PBE+U predicts that rock-salt europium(II) oxide has a magnetic moment per atom of 3.50 μB/atom. Experiment gives it a saturation moment per atom of 3.4 μB (NaCl type, 0 K).

DFT (PBE) gives orthorhombic Co3Cu3Sn2 (Pmm2) a magnetic moment per atom of 0.32 μB/atom.

DFT (PBEsol) predicts that a thin film exposing the (010) face of PtSi (platinum silicide) (thickness ≈ 7 Å, Ti substituted for the outermost Pt) has a magnetic moment per atom of 0.00 μB/atom.

DFT (PBEsol) gives a thin film exposing the (111) face of Ni3Fe (thickness ≈ 8 Å) a magnetic moment per atom of 1.21 μB/atom.

HSE06 hybrid DFT gives an ultrathin sheet of monoclinic MnPS3 (manganese phosphorus trisulfide) (C2/m) (thickness 1 layer) (remark: not the ground state) a magnetic moment per atom of 1.00 μB/atom.

HSE06 hybrid DFT predicts that cubic strontium nickel tungstate has a magnetic moment per atom of 0.20 μB/atom.

r2SCAN meta-GGA predicts that cubic FePbGeTaO6 (F-43m) has a magnetic moment per atom of 0.50 μB/atom.

DFT (PBEsol) gives a cubic Ru2CoSn(110) slab (Fm-3m) (6.5 Å slab) a magnetic moment per atom of 0.51 μB/atom.